Formula; Space group; Method; Result
BiTe₂; C2/m; r2SCAN+rVV10; "minimum Te–Te interatomic distance 2.76 Å; first-neighbor distance r(Bi–Te) 2.92 Å"
Sr₃ScRhO₆; R3̄c; r2SCAN; "first-neighbor distance r(Rh–O) 2.06 Å; first-neighbor distance r(Sc–O) 2.15 Å; first-neighbor distance r(Sr–O) 2.47 Å"